DFT results

Hf4SiC2 (Cmcm, No. 63) by vdW-DF3-opt2 → density of states within about 0.4 eV of the Fermi level 0.411 states/eV per atom
strontium tellurate (SrTeO4) (Pbcn, No. 60), (100) surface plane, film thickness 8.4 Å by MACE-MPA-0 (machine-learned potential) → surface energy 0.91 J/m²
B2PSb (R3m, No. 160), (11-20) surface plane, film thickness 6.9 Å by r²SCAN → mean distance to the nearest neighbour 2.004 Å, distance between the film's outermost nuclei 6.068 Å, shortest distance between two atoms 1.907 Å
Ca5ZnIn4 intermetallic (P4/mmm, No. 123), (110) surface plane, film thickness 10.7 Å by HSE → theoretical band gap 0.00 eV